Relaxed structures from a DFT study of Ag on Al's site in Al7BN8 (Cm)

They can include metastable forms and reference structures, such as a clean host or a free molecule. Learned potentials proposed many of the starting structures, and made any amorphous part.

A periodic cell (AgAl41B6N48, charge +3, net moment 1 μB), relaxed in HSE06 with forces of up to 0.34 eV/Å left:
96
Lattice="9.7657 0 0.0055 4.8829 -9.1373 0.0027 -0.0177 0 -10.5579" pbc="T T T"
Al 10.014 -6.151 -10.464
N 8.004 -3.112 -10.544
Al 9.885 -3.09 -10.548
N 5.136 -7.7 -9.658
N 10.585 -7.677 -9.683
Al 12.452 -7.641 -9.698
Al 2.449 -1.571 -9.673
Al 7.355 -1.575 -9.663
Al 2.525 -4.61 -9.637
N 5.517 -4.593 -9.649
N 10.418 -4.58 -9.593
N 5.472 -1.597 -9.63
N 10.351 -1.536 -9.65
N 8.334 -6.092 -9.468
Al 7.34 -4.394 -9.444
Ag 7.181 -7.969 -9.309
N 8.452 -6.665 -8.303
Al 10.208 -7.512 -7.92
Al 4.945 -4.565 -7.863
Al 4.942 -1.489 -7.857
Al 9.786 -1.549 -7.885
Al 4.874 -7.604 -7.816
N 12.753 -7.465 -7.753
N 3.062 -4.698 -7.795
Al 9.846 -4.491 -7.822
N 7.887 -1.578 -7.806
N 2.982 -1.387 -7.765
N 7.907 -4.186 -7.68
N 10.364 -9.081 -7.017
Al 12.228 -9.127 -6.961
N 5.572 -6.102 -7.027
N 10.654 -5.992 -6.975
B 12.248 -6.037 -6.955
Al 7.364 -5.798 -6.952
Al 2.488 -3.106 -6.961
N 5.677 -3.012 -7.013
N 10.428 -2.999 -6.969
B 7.328 -2.943 -6.957
N 0.843 -0.042 -7.006
B 2.284 -0.445 -6.78
N 2.93 -0.076 -5.456
N 12.746 -6.083 -5.397
N 7.838 -2.994 -5.376
Al 4.867 -6.09 -5.29
N 8.005 -6.097 -5.297
Al 9.888 -6.085 -5.26
N 3.114 -3.065 -5.251
Al 4.987 -3.041 -5.262
Al 9.737 -3.032 -5.263
Al 4.858 -0.008 -5.297
Al 0.066 -0.018 -5.232
N 7.975 -0.001 -5.25
Al 7.329 -7.613 -4.484
N 5.472 -7.6 -4.39
N 10.333 -7.641 -4.374
Al 12.227 -7.643 -4.376
N 5.492 -4.598 -4.382
Al 7.363 -4.566 -4.418
Al 2.464 -4.548 -4.37
N 10.344 -4.545 -4.35
N 5.454 -1.492 -4.37
Al 2.464 -1.622 -4.324
Al 7.333 -1.48 -4.344
N 10.363 -1.548 -4.348
Al 4.906 -7.674 -2.617
Al 9.825 -7.62 -2.594
N 7.866 -7.459 -2.598
N 7.873 -4.785 -2.558
Al 9.824 -4.612 -2.579
Al 4.912 -4.548 -2.616
Al 4.934 -1.555 -2.59
Al 9.811 -1.547 -2.583
N 12.773 -7.759 -2.536
N 3.006 -4.453 -2.534
N 3.018 -1.684 -2.517
N 7.896 -1.435 -2.523
B 7.193 -6.122 -2.243
N 5.746 -6.12 -1.81
Al 2.461 -0.015 -1.759
N 5.692 -0.022 -1.78
N 10.372 -6.116 -1.687
Al 12.242 -6.109 -1.731
B 2.437 -3.08 -1.732
N 5.525 -3.073 -1.73
Al 7.35 -3.084 -1.706
N 10.569 -3.079 -1.74
B 7.318 -0.057 -1.746
N 0.643 -0.021 -1.748
N 7.842 -0.091 -0.201
N 2.985 -3.084 -0.138
N 3.226 -0.17 -0.092
Al 9.709 -0.096 -0.061
Al 5.013 -6.104 -0.029
N 12.91 -6.07 -0.025
Al 4.88 -3.075 -0.017
Al 5.126 -0.036 -0.003

A periodic cell (AgAl41B6N48, charge +1, net moment 3 μB), relaxed in HSE06 with forces of up to 0.13 eV/Å left:
96
Lattice="9.7657 0 0.0055 4.8829 -9.1373 0.0027 -0.0177 0 -10.5579" pbc="T T T"
N 12.866 -6.084 -10.536
N 8.023 -3.026 -10.535
Al 9.899 -3.039 -10.533
Al 5.087 -0.022 -10.548
N 5.301 -7.629 -9.632
Ag 7.422 -7.589 -9.588
N 10.332 -7.586 -9.624
Al 12.261 -7.578 -9.634
Al 2.484 -4.6 -9.635
N 10.37 -4.587 -9.628
N 5.484 -4.547 -9.632
Al 7.351 -4.478 -9.628
N 5.502 -1.563 -9.621
Al 7.375 -1.556 -9.628
Al 2.472 -1.52 -9.615
N 10.369 -1.485 -9.626
Al 4.948 -4.585 -7.85
Al 9.84 -4.558 -7.85
Al 4.918 -7.613 -7.811
Al 9.912 -7.639 -7.812
N 12.773 -7.491 -7.777
N 3.033 -4.708 -7.791
N 7.924 -4.462 -7.805
N 7.922 -1.665 -7.786
Al 4.958 -1.524 -7.848
Al 9.839 -1.537 -7.843
N 3.036 -1.397 -7.781
N 7.99 -7.809 -7.494
N 5.538 -6.099 -6.991
N 10.592 -6.084 -7
B 12.216 -6.083 -6.98
Al 2.498 -3.057 -6.974
N 5.713 -3.054 -7.01
B 7.329 -3.025 -6.982
N 10.426 -3.049 -6.99
N 0.829 -0.005 -7.002
N 5.558 -0.028 -6.974
Al 7.39 -0.02 -6.962
Al 7.364 -6.054 -6.935
B 2.453 -0.045 -6.926
N 12.744 -6.093 -5.399
N 7.862 -3.041 -5.413
N 2.985 -0.019 -5.359
Al 4.876 -6.091 -5.268
N 3.141 -3.05 -5.257
Al 5.016 -3.049 -5.253
Al 9.764 -3.044 -5.276
Al 4.89 -0.014 -5.259
N 8.027 -6.084 -5.233
Al 9.905 -6.086 -5.241
Al 0.135 -0.005 -5.242
N 8.028 -0.002 -5.246
N 5.501 -7.588 -4.355
Al 7.378 -7.577 -4.357
N 10.38 -7.642 -4.358
Al 12.263 -7.649 -4.364
N 5.498 -4.595 -4.357
Al 7.374 -4.584 -4.377
Al 2.501 -4.537 -4.367
N 10.388 -4.536 -4.357
Al 2.494 -1.582 -4.352
Al 7.385 -1.489 -4.36
N 10.382 -1.554 -4.347
N 5.506 -1.509 -4.349
Al 4.958 -7.622 -2.581
Al 9.848 -7.6 -2.584
Al 9.855 -4.567 -2.585
Al 4.957 -4.544 -2.583
Al 4.963 -1.539 -2.576
Al 9.845 -1.512 -2.573
N 12.811 -7.746 -2.516
N 7.924 -7.47 -2.516
N 7.93 -4.663 -2.544
N 3.043 -4.434 -2.519
N 3.043 -1.666 -2.516
N 7.93 -1.379 -2.515
N 10.608 -9.134 -1.752
B 7.337 -6.051 -1.787
N 5.546 -9.131 -1.709
Al 7.374 -9.134 -1.745
B 12.224 -9.133 -1.737
N 5.713 -6.082 -1.744
N 10.442 -6.087 -1.734
Al 12.276 -6.09 -1.714
B 2.461 -3.048 -1.717
N 5.553 -3.043 -1.706
Al 7.391 -3.023 -1.7
N 10.603 -3.042 -1.728
N 7.929 -5.874 -0.314
N 2.984 -3.054 -0.118
N 3.23 -0.157 -0.071
N 7.836 -0.001 -0.121
Al 4.987 -6.058 -0.004
Al 9.826 -6.071 -0.017
Al 4.884 -3.043 0.004
Al 9.732 -0.026 -0.013

A periodic cell (AgAl41B6N48, net moment 2 μB), relaxed in HSE06:
96
Lattice="9.7657 0 0.0055 4.8829 -9.1373 0.0027 -0.0177 0 -10.5579" pbc="T T T"
N 12.878 -6.081 -10.54
N 8.018 -3.021 -10.543
Al 9.893 -3.045 -10.534
Al 5.071 -0.009 -10.545
Al 7.366 -4.516 -9.672
N 5.303 -7.631 -9.632
N 10.347 -7.58 -9.625
Al 12.263 -7.573 -9.636
Al 2.482 -4.601 -9.642
N 10.367 -4.597 -9.637
N 5.485 -4.541 -9.642
N 5.503 -1.556 -9.628
Al 7.376 -1.557 -9.638
Al 2.475 -1.494 -9.608
N 10.368 -1.491 -9.628
Ag 7.477 -7.483 -9.539
Al 4.956 -4.597 -7.861
Al 9.832 -4.576 -7.86
Al 4.954 -1.531 -7.853
Al 9.851 -7.659 -7.815
Al 4.939 -7.624 -7.817
N 12.781 -7.496 -7.777
N 3.033 -4.72 -7.797
N 7.916 -4.471 -7.815
N 7.922 -1.669 -7.796
Al 9.841 -1.544 -7.844
N 3.041 -1.422 -7.777
N 7.961 -7.848 -7.529
N 5.542 -6.105 -6.992
Al 7.38 -6.113 -6.958
N 10.589 -6.103 -7.01
B 12.215 -6.104 -6.99
Al 2.499 -3.069 -6.978
N 5.711 -3.062 -7.018
N 10.424 -3.064 -6.997
B 7.333 -3.048 -6.999
N 0.823 -0.019 -6.993
N 5.558 -0.038 -6.976
Al 7.388 -0.024 -6.97
B 2.469 -0.02 -6.915
N 12.742 -6.103 -5.4
N 7.858 -3.047 -5.427
Al 4.875 -6.099 -5.277
Al 9.894 -6.098 -5.254
N 3.134 -3.061 -5.254
Al 5.009 -3.052 -5.263
Al 9.758 -3.058 -5.283
N 2.972 -0.049 -5.333
Al 4.872 -0.02 -5.266
N 8.018 -6.086 -5.239
Al 0.132 -0.015 -5.244
N 8.022 -0.01 -5.248
N 10.379 -7.65 -4.364
Al 12.26 -7.656 -4.367
N 5.497 -7.595 -4.36
Al 7.38 -7.589 -4.366
N 5.488 -4.597 -4.367
Al 7.367 -4.588 -4.393
Al 2.497 -4.548 -4.369
N 10.386 -4.549 -4.364
N 5.501 -1.515 -4.351
Al 7.38 -1.499 -4.366
Al 2.485 -1.59 -4.343
N 10.369 -1.569 -4.346
Al 4.96 -7.617 -2.584
Al 9.841 -7.601 -2.589
N 7.922 -4.649 -2.582
Al 9.841 -4.571 -2.592
Al 4.955 -4.543 -2.589
Al 4.957 -1.535 -2.576
Al 9.84 -1.514 -2.572
N 12.809 -7.745 -2.52
N 7.926 -7.471 -2.537
N 3.041 -4.432 -2.521
N 3.035 -1.665 -2.507
N 7.925 -1.381 -2.519
N 10.609 -9.132 -1.751
N 5.706 -6.074 -1.762
B 7.352 -6.026 -1.778
N 5.544 -9.131 -1.716
Al 7.377 -9.113 -1.732
B 12.226 -9.134 -1.735
N 10.442 -6.089 -1.741
Al 12.276 -6.088 -1.713
B 2.458 -3.039 -1.715
N 5.548 -3.041 -1.711
Al 7.39 -3.032 -1.71
N 10.598 -3.044 -1.731
N 7.901 -5.914 -0.33
N 2.98 -3.046 -0.117
N 3.22 -0.133 -0.061
N 7.845 0.001 -0.128
Al 5.013 -6.066 -0.009
Al 9.774 -6.076 -0.034
Al 4.88 -3.04 0.002
Al 9.747 -0.02 -0.011

A periodic cell (AgAl41B6N48, charge -3, net moment 1 μB), relaxed in HSE06:
96
Lattice="9.7657 0 0.0055 4.8829 -9.1373 0.0027 -0.0177 0 -10.5579" pbc="T T T"
N 7.998 -3.023 -10.531
Al 9.871 -3.044 -10.533
Al 5.015 -0.005 -10.539
Al 12.369 -7.581 -9.684
Al 2.466 -4.594 -9.691
Al 7.376 -4.56 -9.682
N 5.1 -7.65 -9.635
N 10.442 -7.598 -9.646
N 10.354 -4.596 -9.643
N 5.484 -4.549 -9.649
N 5.498 -1.567 -9.621
Al 7.362 -1.557 -9.64
N 10.372 -1.498 -9.634
Al 2.497 -1.444 -9.645
Ag 7.383 -7.415 -9.511
Al 9.833 -7.657 -7.869
N 3.03 -4.698 -7.85
Al 4.951 -4.6 -7.873
Al 9.822 -4.567 -7.872
Al 4.946 -1.527 -7.858
Al 9.851 -1.524 -7.857
Al 4.921 -7.606 -7.845
N 12.756 -7.481 -7.773
N 7.907 -4.428 -7.796
N 7.929 -1.646 -7.795
N 3.039 -1.417 -7.777
N 8.002 -7.826 -7.468
Al 12.266 -9.132 -6.965
N 5.531 -6.097 -6.977
Al 7.381 -6.129 -6.985
N 10.56 -6.095 -7.036
B 12.2 -6.126 -7.032
Al 2.501 -3.071 -6.995
N 5.704 -3.059 -7.02
B 7.344 -3.054 -7.01
N 10.423 -3.054 -7.003
N 0.821 -0.003 -6.995
N 5.558 -0.036 -6.986
B 7.372 -9.121 -6.919
N 12.716 -6.096 -5.518
N 7.861 -3.033 -5.43
Al 4.839 -6.095 -5.255
Al 9.887 -6.098 -5.271
N 3.12 -3.084 -5.258
Al 9.763 -3.061 -5.286
Al 4.995 -3.046 -5.268
N 2.973 -0.056 -5.318
Al 0.127 -0.008 -5.252
Al 4.872 -0.007 -5.277
N 12.896 -9.12 -5.233
N 8.007 -6.068 -5.24
N 5.502 -7.601 -4.365
Al 7.384 -7.583 -4.361
N 10.386 -7.644 -4.374
N 5.487 -4.578 -4.372
Al 7.362 -4.576 -4.396
N 10.391 -4.551 -4.372
N 10.361 -1.568 -4.356
N 5.492 -1.51 -4.356
Al 7.375 -1.486 -4.364
Al 12.289 -7.585 -4.325
Al 2.523 -4.611 -4.336
Al 2.481 -1.6 -4.341
Al 4.922 -7.594 -2.588
Al 9.852 -7.612 -2.588
Al 4.906 -4.579 -2.593
N 7.926 -4.638 -2.603
Al 9.843 -4.575 -2.59
Al 4.93 -1.542 -2.569
Al 9.831 -1.505 -2.572
N 12.781 -7.874 -2.467
N 7.939 -7.468 -2.543
N 3.004 -4.3 -2.476
N 3.017 -1.637 -2.53
N 7.919 -1.436 -2.534
N 10.458 -6.094 -1.762
Al 12.305 -6.084 -1.824
N 5.708 -0.023 -1.753
N 5.543 -9.122 -1.733
Al 7.392 -9.099 -1.685
N 5.727 -6.076 -1.745
B 7.375 -6.021 -1.75
N 5.533 -3.059 -1.719
Al 7.379 -3.059 -1.705
B 2.457 -3.006 -1.71
N 10.571 -3.029 -1.728
B 7.332 -0.04 -1.716
N 7.962 -5.851 -0.353
N 7.839 -0.059 -0.155
N 12.868 -6.044 -0.062
N 2.969 -3.032 -0.107
N 3.225 -0.117 -0.06
Al 4.988 -6.095 0.002
Al 9.782 -6.112 -0.031
Al 4.866 -3.043 0
Al 9.742 -0.017 -0.018

A periodic cell (AgAl41B6N48, charge -1, net moment 1 μB), relaxed in HSE06:
96
Lattice="9.7657 0 0.0055 4.8829 -9.1373 0.0027 -0.0177 0 -10.5579" pbc="T T T"
Al 4.858 -3.03 -10.552
Al 4.983 -6.071 -10.55
N 12.863 -6.072 -10.549
N 8.021 -3.02 -10.538
Al 9.896 -3.044 -10.531
Al 5.031 -0.014 -10.541
Al 2.473 -4.599 -9.651
Al 7.364 -4.525 -9.672
Al 2.51 -1.465 -9.65
N 5.265 -7.613 -9.616
N 10.38 -7.586 -9.624
Al 12.29 -7.576 -9.639
N 10.358 -4.602 -9.636
N 5.481 -4.535 -9.641
N 5.524 -1.559 -9.621
Al 7.387 -1.549 -9.642
N 10.386 -1.492 -9.634
Ag 7.46 -7.452 -9.526
Al 4.955 -4.594 -7.862
Al 9.828 -4.576 -7.861
Al 4.955 -1.531 -7.859
Al 9.857 -1.538 -7.856
Al 9.843 -7.664 -7.829
Al 4.934 -7.613 -7.825
N 12.771 -7.484 -7.758
N 3.033 -4.72 -7.805
N 7.913 -4.454 -7.803
N 7.936 -1.656 -7.798
N 3.045 -1.427 -7.786
N 7.962 -7.842 -7.507
N 5.534 -6.098 -6.982
Al 7.374 -6.121 -6.97
N 10.58 -6.105 -7.008
B 12.206 -6.119 -6.992
Al 2.501 -3.066 -6.994
N 5.712 -3.06 -7.014
B 7.337 -3.055 -7.001
N 10.424 -3.063 -6.999
N 0.82 -0.014 -6.992
N 5.558 -0.039 -6.976
Al 7.387 -0.019 -6.97
B 2.474 -0.005 -6.92
N 12.74 -6.105 -5.393
N 7.859 -3.044 -5.422
Al 4.874 -6.097 -5.271
Al 9.884 -6.103 -5.255
N 3.131 -3.066 -5.266
Al 9.759 -3.061 -5.286
Al 5.006 -3.049 -5.263
N 2.971 -0.055 -5.329
Al 4.87 -0.02 -5.268
N 8.009 -6.081 -5.239
Al 0.132 -0.013 -5.246
N 8.021 -0.01 -5.246
N 10.378 -7.652 -4.363
Al 12.259 -7.658 -4.359
N 5.497 -7.595 -4.358
Al 7.382 -7.592 -4.362
N 5.485 -4.593 -4.363
Al 7.365 -4.586 -4.391
N 10.383 -4.552 -4.365
Al 2.495 -4.549 -4.371
N 10.364 -1.572 -4.352
Al 7.378 -1.496 -4.36
Al 2.482 -1.597 -4.345
N 5.499 -1.514 -4.348
Al 4.973 -7.62 -2.576
Al 9.839 -7.609 -2.582
N 7.921 -4.644 -2.586
Al 9.838 -4.576 -2.589
Al 4.954 -4.545 -2.582
Al 4.947 -1.53 -2.567
Al 9.849 -1.511 -2.568
N 12.82 -7.74 -2.522
N 7.928 -7.477 -2.542
N 3.042 -4.442 -2.53
N 3.029 -1.683 -2.531
N 7.933 -1.389 -2.52
N 5.703 -6.073 -1.754
B 7.352 -6.026 -1.762
N 5.558 -9.133 -1.715
Al 7.405 -9.129 -1.693
N 10.623 -9.134 -1.748
N 10.438 -6.093 -1.74
Al 12.272 -6.09 -1.716
B 2.461 -3.041 -1.72
N 5.548 -3.039 -1.709
Al 7.391 -3.033 -1.703
N 10.594 -3.05 -1.733
B 7.347 -0.001 -1.725
N 7.903 -5.889 -0.334
N 2.978 -3.067 -0.126
N 3.249 -0.141 -0.072
N 7.864 -0.003 -0.141
Al 9.768 -6.093 -0.026
Al 0.009 -0.002 -0.004

A periodic cell (AgAl41B6N48, charge +4), relaxed in HSE06 with forces of up to 0.38 eV/Å left:
96
Lattice="9.7657 0 0.0055 4.8829 -9.1373 0.0027 -0.0177 0 -10.5579" pbc="T T T"
Al 10.223 -6.126 -10.476
N 8.004 -3.112 -10.526
Al 9.889 -3.071 -10.536
Ag 7.118 -7.511 -10.332
N 5.099 -7.659 -9.672
N 10.579 -7.678 -9.663
Al 12.483 -7.652 -9.696
Al 7.361 -1.562 -9.653
Al 2.513 -4.553 -9.607
N 5.484 -4.578 -9.639
N 10.395 -4.569 -9.571
N 5.481 -1.588 -9.618
Al 2.443 -1.501 -9.631
N 10.348 -1.512 -9.636
Al 7.287 -4.318 -9.404
N 8.297 -6.2 -9.302
N 8.4 -6.761 -8.265
Al 10.404 -7.554 -7.874
Al 9.799 -1.549 -7.868
Al 4.92 -7.634 -7.832
N 12.734 -7.494 -7.752
N 3.05 -4.703 -7.779
Al 4.924 -4.574 -7.841
Al 9.851 -4.489 -7.798
N 7.901 -1.618 -7.799
Al 4.94 -1.498 -7.847
N 2.987 -1.39 -7.754
N 7.913 -4.228 -7.667
N 10.402 -9.119 -6.992
N 5.558 -6.117 -7.022
N 10.64 -5.991 -6.961
Al 2.489 -3.096 -6.952
N 5.682 -3.029 -7.012
N 10.43 -3.002 -6.958
N 0.847 -0.043 -6.997
B 12.248 -6.025 -6.934
Al 7.323 -5.787 -6.88
B 7.335 -2.956 -6.946
Al 7.382 -0.043 -6.936
B 2.29 -0.437 -6.785
N 2.936 -0.08 -5.451
N 12.738 -6.091 -5.395
N 7.839 -3.01 -5.372
Al 4.857 -6.104 -5.277
N 8.005 -6.103 -5.264
Al 4.992 -3.05 -5.259
Al 9.739 -3.037 -5.253
Al 4.861 -0.021 -5.288
Al 9.885 -6.093 -5.24
N 3.122 -3.077 -5.25
Al 0.081 -0.028 -5.226
N 7.993 -0.015 -5.228
Al 7.328 -7.628 -4.476
N 10.332 -7.652 -4.368
Al 12.226 -7.657 -4.373
N 5.475 -7.606 -4.381
N 5.492 -4.608 -4.378
Al 7.362 -4.568 -4.392
Al 2.461 -4.549 -4.367
N 5.46 -1.505 -4.363
N 10.341 -4.549 -4.342
Al 2.467 -1.634 -4.337
N 10.369 -1.558 -4.339
Al 7.337 -1.492 -4.335
Al 4.908 -7.689 -2.615
Al 9.823 -7.631 -2.59
N 7.86 -7.471 -2.575
Al 9.819 -4.61 -2.574
Al 4.909 -4.537 -2.619
Al 4.946 -1.563 -2.587
Al 9.805 -1.562 -2.581
N 12.778 -7.771 -2.529
N 7.868 -4.789 -2.539
N 3.008 -4.453 -2.528
N 3.027 -1.721 -2.534
N 7.895 -1.444 -2.513
B 7.186 -6.119 -2.236
N 5.73 -6.12 -1.793
Al 12.245 -6.111 -1.773
Al 2.467 -0.093 -1.803
B 7.316 -0.062 -1.75
N 5.696 -0.024 -1.775
N 10.377 -6.122 -1.703
B 2.434 -3.083 -1.731
N 5.523 -3.076 -1.715
Al 7.347 -3.086 -1.69
N 10.567 -3.085 -1.729
N 0.647 -0.037 -1.746
N 7.84 -0.091 -0.197
N 2.97 -3.046 -0.117
N 3.239 -0.173 -0.11
Al 9.703 -0.092 -0.058
Al 4.903 -6.046 -0.032
N 12.807 -6.04 -0.019
Al 4.859 -3.042 -0.011
Al 5.132 -0.034 0.002

A periodic cell (AgAl41B6N48), relaxed in HSE06 with forces of up to 0.10 eV/Å left:
96
Lattice="9.7657 0 0.0055 4.8829 -9.1373 0.0027 -0.0177 0 -10.5579" pbc="T T T"
Al 4.863 -3.033 -10.553
N 12.874 -6.075 -10.541
N 8.021 -3.025 -10.54
Al 9.897 -3.041 -10.529
Al 5.079 -0.006 -10.541
Al 7.363 -4.519 -9.671
N 5.285 -7.618 -9.621
N 10.366 -7.578 -9.621
Al 12.275 -7.571 -9.632
Al 2.481 -4.597 -9.641
N 10.366 -4.597 -9.637
N 5.483 -4.535 -9.64
N 5.508 -1.555 -9.621
Al 7.382 -1.555 -9.635
Al 2.484 -1.486 -9.606
N 10.375 -1.487 -9.623
Ag 7.484 -7.458 -9.528
Al 4.954 -4.595 -7.858
Al 9.83 -4.577 -7.859
Al 9.856 -7.661 -7.818
Al 4.934 -7.624 -7.813
N 12.776 -7.493 -7.767
N 3.032 -4.719 -7.794
N 7.917 -4.485 -7.822
N 7.918 -1.673 -7.788
Al 4.951 -1.532 -7.848
Al 9.838 -1.542 -7.841
N 3.037 -1.423 -7.771
N 7.953 -7.864 -7.537
N 5.538 -6.104 -6.987
Al 7.375 -6.115 -6.961
N 10.586 -6.104 -7.009
B 12.215 -6.105 -6.986
Al 2.497 -3.071 -6.973
N 5.714 -3.06 -7.014
N 10.422 -3.064 -6.997
B 7.329 -3.035 -6.987
N 0.821 -0.022 -6.989
N 5.557 -0.038 -6.974
Al 7.388 -0.023 -6.965
B 2.467 -0.033 -6.912
N 12.74 -6.102 -5.394
N 7.859 -3.047 -5.422
Al 4.873 -6.098 -5.274
Al 9.895 -6.098 -5.254
Al 5.008 -3.052 -5.259
Al 9.761 -3.057 -5.283
N 2.973 -0.048 -5.333
Al 4.874 -0.021 -5.263
N 8.019 -6.09 -5.244
N 3.134 -3.06 -5.25
Al 0.131 -0.015 -5.242
N 8.022 -0.011 -5.243
N 10.377 -7.65 -4.362
Al 12.257 -7.657 -4.364
N 5.494 -7.595 -4.356
Al 7.377 -7.589 -4.366
N 5.487 -4.597 -4.364
Al 7.366 -4.592 -4.393
Al 2.494 -4.546 -4.366
N 10.382 -4.548 -4.362
Al 7.378 -1.497 -4.361
Al 2.484 -1.589 -4.34
N 10.367 -1.568 -4.342
N 5.499 -1.515 -4.345
Al 4.961 -7.617 -2.579
Al 9.84 -7.601 -2.587
N 7.923 -4.65 -2.581
Al 9.842 -4.57 -2.588
Al 4.956 -4.542 -2.586
Al 4.958 -1.53 -2.568
Al 9.843 -1.508 -2.566
N 12.809 -7.742 -2.519
N 7.924 -7.47 -2.538
N 3.042 -4.429 -2.52
N 3.036 -1.663 -2.504
N 7.928 -1.384 -2.517
N 5.705 -6.073 -1.761
B 7.35 -6.029 -1.786
N 5.551 -9.127 -1.708
Al 7.385 -9.109 -1.722
N 10.618 -9.129 -1.749
B 12.232 -9.13 -1.734
N 10.441 -6.089 -1.74
Al 12.275 -6.085 -1.712
B 2.46 -3.034 -1.711
N 5.549 -3.039 -1.708
Al 7.39 -3.033 -1.707
N 10.598 -3.041 -1.728
N 7.897 -5.925 -0.337
N 2.981 -3.042 -0.115
N 3.238 -0.122 -0.053
N 7.853 0.001 -0.122
Al 5.01 -6.062 -0.005
Al 9.78 -6.08 -0.031
Al 9.754 -0.013 -0.001

A periodic cell (AgAl41B6N48, charge +1, net moment 1 μB), relaxed in HSE06 with forces of up to 0.12 eV/Å left:
96
Lattice="9.7657 0 0.0055 4.8829 -9.1373 0.0027 -0.0177 0 -10.5579" pbc="T T T"
N 12.878 -6.091 -10.532
N 8.021 -3.023 -10.538
Al 9.897 -3.038 -10.534
N 5.392 -7.61 -9.619
N 10.289 -7.577 -9.62
Al 12.246 -7.571 -9.63
Ag 7.515 -7.52 -9.552
Al 2.491 -4.599 -9.635
N 10.375 -4.591 -9.635
N 5.48 -4.534 -9.634
Al 7.35 -4.488 -9.646
N 5.508 -1.554 -9.621
Al 7.384 -1.551 -9.628
Al 2.467 -1.511 -9.606
N 10.364 -1.485 -9.621
Al 4.949 -4.586 -7.853
Al 9.836 -4.569 -7.857
Al 4.941 -7.617 -7.811
Al 9.897 -7.645 -7.795
N 12.781 -7.498 -7.787
N 3.032 -4.715 -7.79
N 7.923 -4.484 -7.82
N 7.918 -1.673 -7.784
Al 4.955 -1.524 -7.848
Al 9.835 -1.545 -7.837
N 3.034 -1.411 -7.775
N 7.958 -7.846 -7.484
N 5.535 -6.097 -6.985
N 10.595 -6.093 -7.004
B 12.223 -6.086 -6.982
Al 2.495 -3.067 -6.971
N 5.713 -3.053 -7.011
N 10.422 -3.06 -6.991
B 7.324 -3.018 -6.979
N 0.821 -0.019 -6.991
N 5.56 -0.03 -6.972
Al 7.394 -0.024 -6.963
Al 7.36 -6.065 -6.936
B 2.451 -0.055 -6.909
N 12.742 -6.099 -5.402
N 7.857 -3.041 -5.422
N 2.977 -0.038 -5.351
Al 4.871 -6.093 -5.265
N 3.137 -3.055 -5.252
Al 9.759 -3.05 -5.277
Al 5.012 -3.046 -5.255
Al 4.882 -0.018 -5.258
N 8.025 -6.086 -5.237
Al 9.903 -6.09 -5.245
Al 0.13 -0.009 -5.237
N 8.023 -0.003 -5.245
Al 12.262 -7.651 -4.363
N 5.5 -7.59 -4.356
Al 7.379 -7.585 -4.363
N 10.381 -7.645 -4.361
N 5.495 -4.593 -4.362
Al 7.372 -4.583 -4.383
Al 2.501 -4.543 -4.365
N 10.388 -4.54 -4.359
Al 7.383 -1.491 -4.358
Al 2.488 -1.588 -4.343
N 10.375 -1.561 -4.343
N 5.504 -1.508 -4.346
Al 4.958 -7.616 -2.582
Al 9.845 -7.598 -2.588
N 7.925 -4.659 -2.562
Al 9.85 -4.565 -2.589
Al 4.955 -4.539 -2.586
Al 4.96 -1.533 -2.574
Al 9.842 -1.508 -2.567
N 12.81 -7.746 -2.515
N 7.925 -7.47 -2.531
N 3.042 -4.431 -2.517
N 3.038 -1.665 -2.51
N 7.928 -1.376 -2.511
N 5.707 -6.074 -1.757
B 7.342 -6.035 -1.798
N 5.544 -9.125 -1.707
Al 7.374 -9.121 -1.746
N 10.615 -9.127 -1.75
B 12.232 -9.127 -1.745
N 10.447 -6.085 -1.737
Al 12.283 -6.087 -1.713
B 2.459 -3.041 -1.717
N 5.55 -3.038 -1.707
Al 7.389 -3.025 -1.705
N 10.601 -3.039 -1.729
N 7.903 -5.897 -0.335
N 12.729 -9.121 -0.107
N 2.981 -3.047 -0.116
N 3.227 -0.158 -0.076
Al 5.014 -6.058 -0.004
Al 9.801 -6.056 -0.035
Al 4.88 -3.034 0.003
Al 5.097 -0.023 0.004
Al 9.759 -0.005 0.001
